{"compound": "Al6N2P3As", "space_group": "P3m1", "system": "at 4 GPa", "method": "HSE", "calculated band gap [eV]": 0.2}
{"compound": "CoPd₂", "space_group": "Immm", "system": "under biaxial strain of +0.75% in the (001) plane", "method": "PBEsol+DMFT", "largest lasting moment of a d shell in the paramagnet [μB]": 1.875, "largest instantaneous moment of a d shell [μB]": 1.990}